Computed values

Q: What does PBEsol (partly with r2SCAN force constants) + T-matrix and Boltzmann transport give for boron at the zinc position in zinc-blende ZnTe (charge +1, no free-carrier scattering, 1e20 defects/cm³) (remark: the same calculation in r2SCAN missed its lab check on dopants that give free carriers; the defect's scattering is probably a little low)?
A: The avg. phonon-defect scattering rate (ΔIFC only, f = 0.5 THz) is 0.050 ns⁻¹, the avg. phonon-defect scattering rate (ΔIFC only, f = 1 THz) is 2.1 ns⁻¹, the avg. phonon-defect scattering rate (ΔIFC only, f = 1.5 THz) is 24 ns⁻¹ and the avg. phonon-defect scattering rate (ΔIFC only, f = 2 THz) is 56 ns⁻¹.

Q: What does harmonic transition-state theory on optB88-vdW//rev-vdW-DF2 give for the reaction CH3N(CH2)CH2CH(CH3)O* → CH3NCH2CH(CH3)O* + CH2* on Al/Cu-terminated θ-CuAl2(101) (remark: the same calculation in rev-vdW-DF2 missed its lab check on barriers)?
A: The log10 of the site-normalized backward rate constant in s⁻¹ at unit coverages, 300 °C is 0.1.